| Compound | Space group | Case | Functional | Remark | Result |
|---|---|---|---|---|---|
| ordered RbBaAs0.5Sb0.5 | P4mm | - | PBEsol+D3(BJ) | - | average volume per atom 42.0 Å³/atom |
| MgVFe4 | F-43m | lattice fixed to that of MgTiFe4 | LDA | doubtful | calculated band gap 0.00 eV |
| Hg7SeTe6 | R3m | - | PET-OMAD-S (machine-learned potential) | - | bulk elastic modulus 41 GPa |
| ScZrRuZn | F-43m | - | AM05 | - | average volume per atom 17.1 Å³/atom |
| Zr3Co6AlIn2 | Immm | - | HSE06 | - | calculated band gap 0.00 eV |
| BeZn3Te4 | R3m | +4.5% [1-100]/[0001] shear strain | PBEsol | - | softest optical mode frequency at q = 0 (negative if unstable) 34.46 cm⁻¹; relative permittivity ε_r (electronic contribution, averaged over directions) 8.636; polarization-averaged long-wavelength refractive index 2.939 |
| ordered Ga0.5Al0.5Sb | P3m1 | under uniaxial strain of -1% in the [0001] direction | r2SCAN | - | average volume per atom 29.0 Å³/atom |
| ScSF | P4/nmm | lattice fixed to that of YSF | vdW-DF-cx | - | calculated band gap 0.93 eV |
| Nb2Ta3 | C2/m | - | SevenNet-0 (machine-learned potential) | - | average volume per atom 18.3 Å³/atom |
| Mg2CdTe2Se | Cmc21 | - | PBEsol | - | relative permittivity ε_r (electronic contribution, averaged over directions) 6.114; polarization-averaged long-wavelength refractive index 2.473 |
| Cu2Sn | P-3m1 | lattice fixed to that of Cu2Al | MS-PBEl | - | DOS near E_F (about ±0.2 eV) 0.290 states/eV per atom |
| ordered InTe0.5Se0.5 | Ima2 | - | r2SCAN | doubtful: the cell and its end members may not have kept one structure | mixing enthalpy with respect to I4/mcm InTe and I4/mcm InSe 10.30 meV per atom |
| Ba2PbSnSe3S | Pm | - | optB88-vdW | - | ΔE_f -1.38 eV atom⁻¹ |
| Ba3Sr4O7 | Immm | under uniaxial strain of -3.6% in the [001] direction | HSE06 | - | calculated smallest valence-to-conduction band gap at the same k-point 3.825 eV |
| Pt3Al | Pm-3m | - | PET-OMAD-S (machine-learned potential) | - | average volume per atom 14.5 Å³/atom |
| BaCa2Bi2 | P-3m1 | - | r2SCAN | - | ΔE_f -1.14 eV atom⁻¹ |